## Ru(cyclo[C(CH2CH3)CCHCHCH])(EtCp) adsorbed on Ru(10-15)
RPBE//rev-vdW-DF2 results
remark: the same calculation in rev-vdW-DF2 missed its lab check
formation energy (against Ru(s), CH4(g) and H2(g)): 14.45 eV